Simulation summary

According to PET-OMat-S (machine-learned potential), YSc2N3 (C2/c) has a shear modulus (Hill average) of 133.3 GPa, a Young's modulus (Hill average) of 318.4 GPa, a highest zone-centre vibration of the computed cell of 609.1 cm⁻¹ and an energy relative to the Immm order of -0.360 meV/atom.
According to DFT (PBEsol), zinc silicon nitride (ZnSiN2) (P3m1) has an electron effective mass of 0.21 m_e.